Simulation summary

formula	system	theory	remark	energy relative to the separated atoms at R = 1.8 Å [eV]	energy relative to the separated atoms at R = 2 Å [eV]
an isolated pair of neutral Tc and Ta atoms	lowest electronic state found, relative to the separate atoms	scalar-relativistic r²SCAN	not checked against measurements; r2SCAN's free Tc atom has a configuration that isn't the lowest in CCSD(T); lacks spin-orbit coupling, which matters here	-4.153	-5.042